First-principles data

The reaction [CHO2]* + Ru(tmm)(CO)3 → [CHO2]Ru(tmm)(CO)2* + CO (Ru(tmm)(CO)3 = tricarbonyl(trimethylenemethane)ruthenium) at a full inhibitor layer of HCOOH (bound by HCOOH → CHO2* + ½ H2; 6.7 per nm²) on Cu(111) (clean surface) (1.48 nm² surface unit cell, gas-phase pressure of 10 Pa) was studied in transition-state theory on rev-vdW-DF2//r²SCAN+rVV10 (remark: not checked against measurements; an unconfirmed saddle; with estimated vibrations), where its base-10 logarithm of the per-site net rate in s⁻¹ at 150 °C, assuming no competing reactions equals -16.9, its base-10 logarithm of the per-site net rate in s⁻¹ at 250 °C, assuming no competing reactions equals -13.9 and its base-10 logarithm of the per-site net rate in s⁻¹ at 350 °C, assuming no competing reactions equals -11.8.
The reaction C2F3O2* + H2O → CF3COOH + OH* at a full inhibitor layer of CF3COOH (bound by CF3COOH + OH* → C2O2F3* + H2O; 3.4 per nm²) on amorphous SiO<sub>2</sub> with 4.1 OH per 100 Å² of surface (1.45 nm² of surface per supercell) was studied in rev-vdW-DF2//r²SCAN+rVV10 (remark: r2SCAN+rVV10 missed its lab check on layers' densities and losses; one patch of a glass that a learned potential made; the slab has a lower form), where its ΔE, separated reactants → adsorbed products equals -0.42 eV, its reaction energy from the separated reactants to the separated products equals 0.28 eV, its reaction energy including product desorption, relative to the separated reactants, with the surface annealed equals -0.07 eV and its E<sub>des</sub> of the gaseous product equals 0.70 eV.
Bis(acetylacetonato)dicarbonylruthenium adsorbed on a full inhibitor layer of acetylacetone (enol) (bound by Hacac → C5H7O2* + ½ H2; 2.5 per nm²), less one molecule per cell, on Ru(0001) (clean surface) (1.57 nm² of surface per supercell) was studied in r²SCAN+rVV10, where its closest O···Ru contact, O of the molecule to Ru of the surface equals 2.21 Å, its closest C···Ru contact, C of the molecule to Ru of the surface equals 1.92 Å, its vertical position of the precursor's Ru atom relative to the topmost non-hydrogen atom of the unperturbed layer, positive above equals 0.0 Å and its Q<sub>Bader</sub>(adsorbate) equals -1.22 e.
The reaction [C6H5O]* + Hf(NMe2)4 → NMe2* + [C6H5O]Hf(NMe2)3 (Hf(NMe2)4 = tetrakis(dimethylamido)hafnium) at a full inhibitor layer of phenol (bound by phenol → C6H5O* + H*; 1.7 per nm²), less one molecule per cell, on amorphous Si<sub>3</sub>N<sub>4</sub> with 4.3 NH<sub>2</sub> and 4.3 NH per 100 Å² of surface (1.16 nm² of surface per supercell) was studied in rev-vdW-DF2//r²SCAN+rVV10 (remark: not checked against measurements; from a constrained structure, not a true saddle; its edge-sharing tetrahedra may be unusually reactive; one patch of a glass that a learned potential made; the slab has a lower form), where its ΔE<sub>TS</sub> (vs. separated reactants) equals 0.36 eV and its activation barrier from the adsorbed state equals 1.29 eV.
Within transition-state theory on rev-vdW-DF2//r²SCAN+rVV10, tetrakis(dimethylamido)hafnium adsorbed on a full inhibitor layer of 3-hexyne (bound by hexyne + H* → C6H11*; 2.8 per nm²), less one molecule per cell, on wurtzite-structure (B4) CoO(0001) with 5.7 bridging OH per nm², standing in for the native oxide of cobalt (1.40 nm² surface unit cell, gas-phase pressure of 10 Pa) (remark: not checked against measurements; it binds more strongly between the inhibitors; rates may be too high at low temperature; this method nearly closes the oxide's gap; with estimated vibrations) is found to have a common logarithm of the fraction of sites occupied by the intact molecule at equilibrium at 250 °C, disregarding reactions of -8.5.
Within r²SCAN+rVV10, the reaction HfCl4 → HfCl3* + Cl* at a full inhibitor layer of benzotriazole (bound by benzotriazole + OH* → C6H4N3* + H2O; 4.2 per nm²), less one molecule per cell, on amorphous HfO2 with 6.7 OH per nm² (1.19 nm² cell) (remark: not checked against measurements; one patch of a glass that a learned potential made; other bonds change too) is found to have a ΔE, separated reactants → adsorbed products of -1.40 eV.
Bis(cyclopentadienyl)ruthenium adsorbed on OH- and H-passivated Si(100)-(2×1) with one of each on every dimer and the OH groups lined up on a single side of the row (1.18 nm² of surface per supercell) was studied in transition-state theory on rev-vdW-DF2//r²SCAN+rVV10 (remark: not checked against measurements), where its Arrhenius E<sub>a</sub> for molecular desorption at 250 °C equals 0.66 eV, its base-10 logarithm of the rate constant for desorption of the intact molecule in s⁻¹ at 150 °C equals 8.7, its base-10 logarithm of the rate constant for desorption of the intact molecule in s⁻¹ at 250 °C equals 10.2, its base-10 logarithm of the rate constant for desorption of the intact molecule in s⁻¹ at 350 °C equals 11.2 and its base-10 logarithm of the rate constant for desorption of the intact molecule in s⁻¹ at 450 °C equals 11.9.
The reaction Mo(cht)(CO)3 → Mo(cht)(CO)2* + CO* (Mo(cht)(CO)3 = tricarbonyl(cycloheptatriene)molybdenum) at a full inhibitor layer of acetylacetone (enol) (bound by Hacac → C5H7O2* + ½ H2; 3.4 per nm²) on bare (100) face of TiN (1.78 nm² of surface per supercell) was studied in rev-vdW-DF2//r²SCAN+rVV10 (remark: not checked against measurements; from a constrained structure, not a true saddle), where its ΔE<sub>TS</sub> (vs. separated reactants) equals 4.07 eV and its transition-state destabilization by the inhibitor (positive if raised), inhibited minus uninhibited surface at their respective best sites equals 4.66 eV.
Within transition-state theory on rev-vdW-DF2//r²SCAN+rVV10, tetrakis(dimethylamido)hafnium adsorbed on θ-TaN(0001) with 1 ML NH on the next-layer N sites (0.89 nm² of surface per supercell) (remark: not checked against measurements; a structure isn't fully relaxed; its electronic state is in doubt) is found to have an Arrhenius E<sub>a</sub> for molecular desorption at 250 °C of 0.69 eV, a base-10 logarithm of the rate constant for desorption of the intact molecule in s⁻¹ at 150 °C of 11.3 and a base-10 logarithm of the rate constant for desorption of the intact molecule in s⁻¹ at 250 °C of 12.9.
Within r²SCAN+rVV10, the reaction RuCp2 → Ru(C5H5)* + C5H5* (RuCp2 = bis(cyclopentadienyl)ruthenium) on W(110), with half a layer of O in threefold hollows (2×1) (1.13 nm² cell) (remark: this method missed its lab check on barriers; a lower path may exist; the saddle may be that of another motion) is found to have an activation barrier from the adsorbed state of 1.63 eV and a ΔE<sub>TS</sub> (vs. separated reactants) of 0.84 eV.
Within transition-state theory on HSE06-D3(BJ)//r²SCAN+rVV10, (cyclopentadienyl)indium adsorbed on a full inhibitor layer of aniline (bound by aniline + OH* → C6H6N* + H2O; 4.5 per nm²), less one molecule per cell, on amorphous Al<sub>2</sub>O<sub>3</sub> with 7.2 OH per 100 Å² of surface (1.11 nm² surface unit cell, gas-phase pressure of 10 Pa) (remark: not checked against measurements; one patch of a glass that a learned potential made; the slab has a lower form; with estimated vibrations) is found to have a common logarithm of the fraction of sites occupied by the intact molecule at equilibrium at 250 °C, disregarding reactions of -8.3.
Within optB88-vdW//r²SCAN+rVV10, the reaction Si-H* + Hf(MeCp)2Me(OMe) → Si-Hf(MeCp)2(OMe)* + CH4 (Hf(MeCp)2Me(OMe) = methoxo(methyl)bis(methylcyclopentadienyl)hafnium) on H-passivated 4H-SiC(0001) with one H atom per top-layer Si (0.98 nm² of surface per supercell) (remark: not checked against measurements; on the hexagonally stacked one of this polytype's two terraces) is found to have a ΔE, separated reactants → adsorbed products of -0.20 eV, a reaction energy from the separated reactants to the separated products of 0.06 eV and an E<sub>des</sub> of the gaseous product of 0.26 eV.
Within transition-state theory on optB88-vdW//r²SCAN+rVV10, the reaction Ru(tmm)(CO)3 → Ru(tmm)(CO)2* + CO (Ru(tmm)(CO)3 = tricarbonyl(trimethylenemethane)ruthenium) at a full inhibitor layer of aniline (bound by aniline + OH* → C6H6N* + H2O; 2.7 per nm²) on amorphous MoO<sub>3</sub> with an OH density of 4.1 nm⁻², as a model of native Mo oxide (1.46 nm² surface unit cell, gas-phase pressure of 10 Pa) (remark: not checked against measurements; a structure isn't fully relaxed; one patch of a glass that a learned potential made; with estimated vibrations) is found to have an E<sub>a</sub> for desorption of the gaseous product (Arrhenius, 250 °C) of 0.21 eV and a base-10 logarithm of the product desorption rate constant in s⁻¹ at 250 °C of 12.2.
A full inhibitor layer of benzenethiol (bound by PhSH → C6H5S* + ½ H2) on Mo(110) (clean surface) (supercell area 1.54 nm², surface density 2.0 molecules per nm²) was studied in r²SCAN+rVV10, where its widest opening diameter with the most weakly bound molecule removed equals 7.7 Å, its van der Waals surface coverage equals 0.80, its maximum pinhole diameter equals 1.9 Å and its mean h<sub>top</sub> of the molecules, measured from the surface equals 2.8 Å.
Within transition-state theory on ωB97M-V//r²SCAN+rVV10, the reaction N-H* + Ru(dmbd)(CO)3 → N-Ru(CO)3(dmbd·H)* (Ru(dmbd)(CO)3 = tricarbonyl(2,3-dimethylbutadiene)ruthenium) on a-Si<sub>2</sub>N<sub>2</sub>O (NH<sub>2</sub>: 1.7 nm⁻², OH: 3.4 nm⁻², NH: 3.4 nm⁻²) (1.18 nm² surface unit cell, gas-phase pressure of 10 Pa) (remark: r2SCAN+rVV10 missed its lab check on sticking probabilities; a lower path may exist; its edge-sharing tetrahedra may be unusually reactive; one patch of a glass that a learned potential made; the product can fall back, so it assumes a further step that takes 1 s; the slab has a lower form; with estimated vibrations) is found to have a base-10 logarithm of the per-site net rate in s⁻¹ at 150 °C, assuming no competing reactions of -23.4, a base-10 logarithm of the per-site net rate in s⁻¹ at 250 °C, assuming no competing reactions of -21.7, a base-10 logarithm of the per-site net rate in s⁻¹ at 350 °C, assuming no competing reactions of -20.6 and a base-10 logarithm of the per-site net rate in s⁻¹ at 450 °C, assuming no competing reactions of -19.7.